Computed values

Task: estimate the PBEsol on r2SCAN geometries result for Ca migration by the vacancy mechanism in NbC (Fm-3m) (on Nb's site, paired with a vacancy of Nb) (remark: not checked against measurements; the ideal crystal is unstable in this method; activation energies built on it missed their lab check).
Answer: migration barrier (in all three dimensions) 5.29 eV and top of the highest hop in which the guest moves (above the lowest guest-vacancy pair) 3.90 eV

Q: What does r2SCAN on r2SCAN+rVV10 geometries give for the reaction Se-Se + H2 → Se-H + H-Se of one molecule with one Se-Se bond in As2Se3 glass (at one typical 2.37 Å bond, attacked Se bonded to 1 Se and 1 As, leaving Se bonded to 1 Se and 1 As at 101° to the bond) (remark: not checked against measurements; a learned potential made the glass)?
A: The energy of the molecule beside the bond before it reacts (relative to the free gas and the empty glass) is 0.16 eV.

Task: estimate the HSE06 on r2SCAN+rVV10 geometries result for polar orthorhombic (Pca21) HfO2 with Gd on 6.25% of the cation sites and compensating vacancies on 1.56% of the O sites ((111) film at -1% biaxial strain, one quasi-random Hf30Gd2O63 cell, uniform polarization reversal through the tetragonal structure) (remark: not checked against measurements).
Answer: switching barrier 63.4 meV per formula unit

Q: What does RPBE ΔSCF on r2SCAN+rVV10 geometries give for an I atom (bonded to Ti of the surface; one of 4 alike) of reacted SiI4 (split into Si (on Si and Ti) and 4 × I (on Ti)) on clean C54 TiSi2(001) surface (θ = 0.64 nm⁻²) (remark: its lab check passed, but had no case like this; the thin slab distorts; the surface is metastable, as it has a lower form; other products may be lower)?
A: The core-level I 3d5/2 binding energy (from the Fermi level, calibrated to one measured line) is 618.83 eV.

Q: What does LAK on r2SCAN geometries give for BP (F-43m) with C on 6.25% of the B sites (2.7×10²¹ cm⁻³) (periodic array of neutral dopants, at the undoped r2SCAN lattice, no spin-orbit coupling) (remark: not checked against measurements)?
A: The shift on doping of the lowest level into which the conduction band edge splits is -0.233 eV, the spectral weight of the lowest level into which the conduction band edge splits is 88 %, the shift on doping of the second-lowest level into which the conduction band edge splits is 0.610 eV and the spectral weight of the second-lowest level into which the conduction band edge splits is 9 %.

Q: What does r2SCAN+rVV10 give for a 4-atom Au cluster on α-cristobalite SiO2(101) with 2.4 OSiMe3 and 2.4 OH per nm² (lowest heaped or upright form) (remark: may include a change of the surface itself; an atom lies within the surface)?
A: The shortest Au-Au distance within the cluster is 2.52 Å, the shortest distance to a surface H atom is 1.89 Å, the net Bader charge on the cluster is -0.08 e, the net Hirshfeld spin moment on the cluster is 0.0 μB and the adhesion energy against the free cluster frozen in this shape (positive if bound) is 2.16 eV.

Q: What does HSE06 on r2SCAN geometries give for an O atom (bonded to 3 In and 1 Ga; 3.48 Å from the defect) at interstitial H (charge -1; as a hydroxyl; nearest metals Ga at 2.3 Å, Ga at 2.4 Å, In at 2.6 Å, In at 2.8 Å and Ga at 3.0 Å) in amorphous In-Ga oxide (In:Ga = 2:1) (remark: such values missed their lab check; a learned potential made the glass; it may ionize in a larger cell; metals trap two of the electrons, and in HSE06 such forms are almost never as stable as charge +1; includes a lasting rearrangement of the glass)?
A: The quadrupole coupling C_Q of ¹⁷O is -3.23 MHz.

Task: estimate the r2SCAN + harmonic transition-state theory result for Ge dangling bond with two Ge and one O back bonds near the Ge(001)/SiO2 interface (0.6 Å into the Ge from interface 1, total charge +1, reaction: Ge-H → bare Ge + H in a nearby bond) (remark: one path at one site in one model; a carrier stays in the bands, so the reacting atoms have another charge; only H's modes are counted; no tunnelling; not checked against measurements).
Answer: kinetic isotope effect on the forward rate, hydrogen over deuterium (at 125 °C) 1.9, kinetic isotope effect on the forward rate, hydrogen over deuterium (at 400 °C) 1.6, kinetic isotope effect on the reverse rate, hydrogen over deuterium (at 125 °C) 1.5 and kinetic isotope effect on the reverse rate, hydrogen over deuterium (at 400 °C) 1.4

Q: What does HSE06 on r2SCAN+rVV10 geometries give for a 0°-aligned MgCl2-on-GaS heterobilayer with AbbA-BcA stacking order (stacking sequence read from the bottom up, capital letters denote anions, lattice-matched by strain) (remark: not checked against measurements)?
A: The valence band maximum relative to the vacuum above (at 0.25 of the way from Γ to K) is -6.675 eV, the share of the valence band maximum on layer 1 from the bottom is 98 %, the share of the valence band maximum on layer 2 from the bottom is 2 %, the conduction band minimum relative to the vacuum above (at M) is -3.469 eV, the share of the conduction band minimum on layer 1 from the bottom is 99 % and the share of the conduction band minimum on layer 2 from the bottom is 1 %.

Task: estimate the rev-vdW-DF2 result for an antiparallel bilayer of boron phosphide on MoS2 sliding from AbA Ba to AbA Cb stacking (stacking sequence read from the bottom up, capital letters denote anions, lattice-matched by strain) (remark: not checked against measurements).
Answer: peak interlayer shear stress (out of AbA Cb stacking) 607 MPa

Task: estimate the r2SCAN ΔSCF on r2SCAN+rVV10 geometries result for a C atom (bonded to 3 H and Si; one of 3 alike) of intact adsorbed SiMe3(NMe2) on bare Ge(100), with buckled dimers (p(2×2)) (coverage 0.78 per nm²) (remark: not checked against measurements).
Answer: core-level C 1s binding-energy shift (relative to C bonded to 3 H and Si in gaseous SiMe3(NMe2)) -0.18 eV

Task: estimate the r2SCAN molecular dynamics result for the recoil ejection of Si2HCl3 from the surface of p(2×2)-reconstructed Si(100) slab (initially adsorbate-free, tilted dimers) with HCl added at an areal density of 6.8 nm⁻² (recoil: 23.22 eV to whole Si2HCl3, direction: outward normal, Si-Si bonds to surface: 2, depth of group's Si below highest atom: 3.16 Å, cell: 1.18 nm², temperature: 0 K, one trajectory).
Answer: gain in potential energy (at 75.73 fs) 6.77 eV, gain in potential energy (at 87.21 fs) 7.06 eV and gain in potential energy (at 101.1 fs) 7.09 eV

Q: What does binary-encounter-Bethe (BEB) theory on G0W0 levels//ωB97X-D3(BJ) give for gaseous S2F2 (name: disulfur difluoride) (remark: not checked against measurements)?
A: The total electron-impact ionization cross section at 12 eV is 0.175 Å², the total electron-impact ionization cross section at 15 eV is 0.852 Å², the total electron-impact ionization cross section at 20 eV is 2.38 Å², the total electron-impact ionization cross section at 30 eV is 5.06 Å², the total electron-impact ionization cross section at 50 eV is 7.62 Å² and the total electron-impact ionization cross section at 70 eV is 8.43 Å².

Q: What does HSE06 on r2SCAN geometries give for an In atom (bonded to 6 O at 2.08 to 2.33 Å) in amorphous In2O3 (defect-free, quenched sample 6) (remark: such values missed their lab check, which had only other elements; a learned potential made the glass)?
A: The quadrupole coupling C_Q of ¹¹⁵In is -209 MHz.

Q: What does r2SCAN ΔSCF on HSE06 geometries give for an N atom (bonded to 3 Si at 1.75 to 1.78 Å; 2.4 Å from the defect's centre; 1.7 Å into the amorphous Si3N4 from the interface) at an N vacancy (charge +1; 1.6 Å into the amorphous Si3N4 from the interface) in a stack of Si(001) with an overlayer of Si3N4 (remark: atoms' shifts narrowly missed their lab check; one small model of the interface)?
A: The core-level N 1s binding-energy shift (relative to the same atom without the defect) is 0.45 eV.

Task: estimate the r2SCAN ΔSCF on r2SCAN+rVV10 geometries result for an O atom (bonded to H and C, and to Ta of the surface) of intact adsorbed EtOH on a-Ta2O5 (4.7 OH/nm²) (θ = 0.79 nm⁻²) (remark: its lab check passed, but had no case like this; one small patch, and a learned potential made the glass; the surface is metastable, as it has a lower form).
Answer: core-level O 1s binding energy (from the vacuum level of the adsorbate-free surface, calibrated to one measured line) 538.42 eV, core-level O 1s binding-energy shift (relative to the substrate's own line) 3.19 eV, initial-state part of the O 1s shift (relative to the substrate's own line) 1.69 eV and final-state (screening) part of the O 1s shift (relative to the substrate's own line) 1.50 eV

Q: What does r2SCAN give for cleavage through a sheet of S on N sites in the (10-10) plane of hexagonal AlN (P6_3mc) (wurtzite, 1.62 S atoms/nm² (1 per 4 primitive surface cells), charge-neutral supercell, cleaved across an interlayer spacing of 1.79 Å, both faces terminated by Al and N) (remark: not checked against measurements; may depend on the slab's thickness)?
A: The change in the relaxed work of separation per S atom (its segregation energy from the crystal to the new surface, negative if it embrittles) is -4.27 eV, the relative change in the relaxed work of separation (from the pure crystal's) is -22.9 % and the relaxed work of separation (both faces together) is 3.74 J/m².

Q: What does HSE06 give for the yttrium-yttrium pair (Y_Zr–Y_Zr) in monoclinic ZrO2 (P2_1/c) (charge -1, spin 1/2, about C1 symmetry, nucleus: O with 1 Zr at 2.12 Å and 2 Y at 2.27 to 2.34 Å, with the most spin) (remark: this charge is never the stable one)?
A: The isotropic ¹⁷O hyperfine coupling a is -40.3 MHz, the axial ¹⁷O hyperfine coupling b (A∥ = a + 2b) is -124 MHz, the quadrupole coupling eQVzz/h of ¹⁷O is -15.5 MHz, the field-gradient asymmetry η is 0.17, the net spin on the atom (in its Voronoi cell) is 0.849 electrons and the net s spin on the atom (in its PAW sphere) is 0.011 electrons.

Task: estimate the PBEsol result for Ta segregated to the coincidence interface between Cu(111) and Ti(0001) (Γ = 1/0.66 atoms/nm², 4:3 interface supercell, twisted by 30°, Ti lattice strained -0.6% and -0.6%) (remark: the same calculation in r2SCAN missed its lab check; an idealized interface, with no sites tried inside the Ti; the conductor would break within itself first).
Answer: Rice-Wang change in the work of separation per solute atom (negative if embrittling) (solute on the Ti fracture surface) 1.50 eV

Task: estimate the PBE0-D3(BJ)//ωB97X-D3(BJ) result for the protonolysis reaction RhF6(g) + CH3CH2OH(g) → Rh(CH3CH2O)F5(g) + HF(g) (remark: the same calculation in ωB97M-V missed its lab check on activation energies; spin-contaminated).
Answer: transition-state enthalpy at 298 K (relative to the separated reactants, doublet path, step 2 of 2) 53.4 kJ/mol

Q: What does r2SCAN+rVV10 give for the reaction O-H* + TaCl5 → O-TaCl4* + HCl (first ligand exchange) on a-HfO2 with 6.7 OH/nm² (1.19 nm² simulation cell) (remark: not checked against measurements; one patch of a glass that a learned potential made)?
A: The reaction energy (from the separated reactants to the separated products) is -2.08 eV, the reaction energy (from the separated reactants to the separated products, at the best site found) is -2.20 eV, the reaction energy (from the separated reactants to the adsorbed products, before desorption) is -2.69 eV and the desorption energy of the gaseous product is 0.61 eV.

Task: estimate the r2SCAN+rVV10 result for a surface Cl atom (bonded to Al, and to Zr of the adsorbate; 0.1 Å below the adsorbate-free surface's top heavy atom) beside the adsorbed product of the step O-H* + Zr(NMe2)4 → O-Zr(NMe2)3* + HNMe2 on chlorinated α-Al2O3(0001), with 5.1 terminal Cl and 5.1 bridging OH per nm² (coverage 0.73 per nm²) (remark: the product may have lower forms).
Answer: bond length Cl-Al 2.23 Å and bond length Cl-Zr (to the adsorbate) 2.61 Å

Q: What does r2SCAN give for a Zn atom (bonded to 5 O; to 4 O without the defect; 2.83 Å from the defect) at interstitial H (charge +1; as a hydroxyl; nearest metals Ga at 2.4 Å, Ga at 2.6 Å, In at 2.6 Å, Zn at 2.8 Å and In at 3.3 Å) in amorphous mixed oxide of indium, gallium and zinc in the atomic proportions 1:4:1 (remark: such values missed their lab check; a learned potential made the glass; includes a lasting rearrangement of the glass)?
A: The quadrupole coupling C_Q of ⁶⁷Zn is -24.8 MHz and the field-gradient asymmetry η is 0.55.

Task: estimate the HSE06 result for silicon at the yttrium position (Si_Y) in cubic Y2O3 (at the Y site with 6 O neighbors (average distance 2.28 Å), spin moment 0 μB in the -1 charge state and 1 μB in the -2 charge state, with the -1 charge state in a metastable structure) (remark: it has rearranged away from the named sites; the host also self-traps holes; such energies were too low in their lab check).
Answer: vertical emission energy if radiative (hole capture at charge -2) 3.76 eV

Q: What does ωB97M-V/SMD//B3LYP-D4 give for the third transition state in the aqueous oxidation of the Ge-Si bond of Ge(OH)3-SiH3 (a cluster model of SiGe) by H2O2 with NH3 (3 further explicit waters, etchant at 1 mol/L, its parts already together, multistep oxidation; at this point: Ge-O forms, O-O breaks and 2 H transfers)?
A: The Ge-Si Wiberg bond order (bond to the leaving group) is 0.24, the intrinsic atomic orbital charge on the central Ge is 1.03 e, the intrinsic atomic orbital charge on the leaving Si is 0.89 e and the Ge-O Wiberg bond order (forming bond) is 0.24.

Task: estimate the TASK result for S_Si + H near the SiO2/Si(001) interface (at a depth of 4.0 Å in the Si from interface 1) (remark: one site in one model; the same calculation in HSE06 missed its lab check).
Answer: transition level above valence band of Si (+1/0) 0.94 eV

Q: What does r2SCAN give for an In atom (bonded to 6 O; 3.04 Å from the defect) at an O vacancy with one H 2.7 Å away (charge -1; as H on metal; the missing O was bonded to 1 In and 2 Ga; the metals nearest to the vacant site are Ga at 0.8 Å, In at 2.3 Å, Ga at 2.8 Å, Ga at 3.2 Å and Ga at 3.5 Å) in amorphous indium gallium oxide with an atomic In:Ga ratio of 1:2 (remark: such values missed their lab check, which had only other elements; a learned potential made the glass; metals trap two of the electrons, and in HSE06 such forms are almost never as stable as charge +1; the sign means little, as η is near 1)?
A: The quadrupole coupling C_Q of ¹¹⁵In is -287 MHz and the field-gradient asymmetry η is 0.90.

Q: What does HSE06 give for the zirconium-vacancy pair (Zr_La–Vac_O) in hexagonal La2O3 (charge -2, spin 3/2, on the O site with 4 La at a mean 2.39 Å, about C3v symmetry, nucleus: O with 1 Zr at 2.06 Å and 3 La at 2.41 to 2.61 Å, 2.61 Å from the atom with the most spin, mean of 3 alike)?
A: The net p spin on the atom (in its PAW sphere) is 0.027 electrons.

Q: What does ωB97M-V/SMD//B3LYP-D4 give for the first intermediate in the aqueous cleavage of the Si-N bond of Si(NH2)(OH)2-NHSiH3 (a cluster model of silicon nitride) by HO2⁻ (keeping its O-O bond) (3 further explicit waters, etchant at 1 mol/L, associative path; at this point: adduct)?
A: The Si-N Wiberg bond order (bond to the leaving group) is 0.74, the intrinsic atomic orbital charge on the central Si is 1.76 e and the intrinsic atomic orbital charge on the leaving N is -1.18 e.

Q: What does r2SCAN+rVV10 give for a Hf atom (bonded to 4 Cl, and to 2 N of the surface) of intact adsorbed HfCl4 on a-Si2N2O terminated by NH2 (1.7 nm⁻²), OH (3.4 nm⁻²) and NH (3.4 nm⁻²) (θ = 0.85 nm⁻²) (remark: one small patch, and a learned potential made the glass; the surface is metastable, as it has a lower form)?
A: The shortest bond length Hf-Cl is 2.34 Å, the longest bond length Hf-Cl is 2.43 Å, the shortest bond length Hf-N (to the surface) is 2.38 Å, the longest bond length Hf-N (to the surface) is 2.46 Å and the height above the adsorbate-free surface's top heavy atom is 1.3 Å.

Q: What does HISS give for the lithium-nitrogen pair (Li_Zn–N_O) in monoclinic InGaZnO4 (P2/m) (ordered cation arrangement, at the O site with 2 Ga and 2 Zn nearest neighbours, mean distance 2.03 Å, net magnetization 1 μB in charge state +3 and 2 μB in charge state +2, metastable structure in charge state +3) (remark: it has rearranged away from the named sites; one charge is never the lowest (negative U); such barriers missed their lab check, and real ones can be far lower)?
A: The classical capture barrier from the configuration-coordinate curves (electron capture at charge +3) is 0.57 eV and the classical capture barrier from the configuration-coordinate curves (hole capture at charge +2) is 0.24 eV.

Task: estimate the r2SCAN+rVV10 result for a neutral P atom on Si's site in clean Si(001)-2×1, strained by +1.5% in its plane (2.44 nm² cell) (remark: its k-points omit Γ, so the gap may be too wide; the reference's carrier lies at the surface, so it depends on that one's depth).
Answer: highest occupied level of the slab (with P in the third atomic layer (between the dimer rows), relative to vacuum) -5.01 eV, lowest unoccupied level of the slab (with P in the third atomic layer (between the dimer rows), relative to vacuum) -4.89 eV, highest occupied level of the slab (with P in the third atomic layer (under a dimer row), relative to vacuum) -5.06 eV and lowest unoccupied level of the slab (with P in the third atomic layer (under a dimer row), relative to vacuum) -4.85 eV